First-principles data

InPdAu3Sn3 in Pm was studied in LDA, where its DOS within ~0.4 eV of EF equals 0.379 states/eV per atom.
Within SevenNet-0 (machine-learned potential), CsRbO6Cl2 in R3m is found to have a C44 of 4.51 GPa, a maximum zone-centre phonon frequency ω_max of the modelled cell of 854.9 1/cm, an excess enthalpy over a mechanical mixture of R3m RbO3Cl and R3m CsO3Cl of 2.651 meV atom⁻¹, a Voigt-Reuss-Hill Poisson ratio ν_VRH of 0.327, a longitudinal sound velocity vl (polycrystalline) of 2.508 km s⁻¹ and an aggregate shear-wave velocity VS of 1.273 km s⁻¹.
Within r2SCAN, Ga(Al)^{0} in ordered In0.5GaAl0.5O3 in R3 (40-atom cell) is found to have an avg. 1NN radial relaxation around the defect (+ outward, − inward) of 0.056 Å and a maximum host-atom displacement of 0.069 Å.
InGaSe2 in P3m1 was studied in PBE+D3(BJ), where its calculated band-gap energy equals 0.34 eV.